compound & space group & system & theory & remark & result \\
\hline
ScAu₂Zn₂Ga & P-3m1, #164 & (11-20)-oriented surface, 8.9 Å film & PBEsol & - & work function 4.31 eV \\
PdS (palladium sulfide) & P-3m1, #164 & chlorine atom occupying a sulfur lattice site (ClS), under +2% of biaxial strain in the (0001) plane, 1 in 18 & PBEsol & - & substitution energy 0.22 eV \\
Ba₃NiSb₂O₉ & P-3m1, #164 & neutral vacant barium site (VBa) (site 1 of 2), 30-atom cell, from the pure elements & r2SCAN & - & defect formation energy 9.74 eV \\
In5PAs4 & Imm2 & - & WC & doubtful: it includes the strain energy of another functional's geometry & energy of formation -0.21 eV per atom \\
ordered Hf₁.₅Zr₀.₅CN & C2/m, #12 & (010)-oriented surface, 4.9 Å film & r2SCAN & - & mean distance to the nearest neighbour 2.223 Å; distance between the film's outermost nuclei 3.250 Å; shortest distance between two atoms 2.189 Å \\
Sc₄FeBi & C2/c, #15 & - & r2SCAN & - & density of states within about 0.4 eV of the Fermi level 0.807 states/eV per atom \\
rh-indium oxide & - & silicon atom occupying an oxygen lattice site (SiO), 1 in 18 & HSE06 & - & mean distance from the doped site to its 4 nearest neighbours 2.122 Å; change in volume per atom 12.64 % \\
Hf₅ZrN₆ & P-6, #174 & - & PET-OMat-S (machine-learned potential) & - & transverse speed of sound in a polycrystal 3.122 km/s; elastic Debye temperature 442.1 K \\
WNi₆Ga & P4/mmm, #123 & neutral vacant gallium site (VGa), 32-atom cell, from the pure elements & r2SCAN & - & defect formation energy 2.05 eV \\
UReB₃ & P6₃/mmc, #194 & hafnium atom occupying a uranium lattice site (HfU), 1 in 6 & r²SCAN+SOC & doubtful: it includes the strain energy of another functional's geometry & substitution energy 0.27 eV \\
Ti3Cu2AgS8 & R-3m & - & HISS+SOC & - & calculated band gap 0.00 eV \\
La₃RhPt₂In₃ & P-62m, #189 & (10-10)-oriented surface, 6.6 Å film & HSE06 & doubtful: it includes the strain energy of another functional's geometry & surface energy 1.14 J/m² \\